Simulation summary

| Formula | System | Theory | Remark | ΔE_rxn (electronic) [eV] | Reaction free energy at 200 °C with each gas at 1 bar [eV] | Reaction free energy at 300 °C with each gas at 1 bar [eV] | Reaction free energy at 400 °C with each gas at 1 bar [eV] |
|---|---|---|---|---|---|---|---|
| reaction CoCp(CO)2(g) + 16/7 Al(CH3)3(g) → CoAl(s) + 9/7 Al(CH3)2Cp(g) + 2 CO(g) + 20/7 CH4(g) | - | optB88-vdW//rev-vdW-DF2 | this method missed its lab check, putting depositions too far uphill | -0.89 | -2.25 | -2.52 | -2.78 |
| reaction Sc(Me-amd)3(g) → Sc(s) + 3 C2H4(g) + 6 HCN(g) + 9/2 H2(g) | Me-amd: N,N'-dimethylacetamidinate | RPBE//rev-vdW-DF2 | this method missed its lab check, putting depositions too far uphill | 13.60 | 3.36 | 1.57 | -0.23 |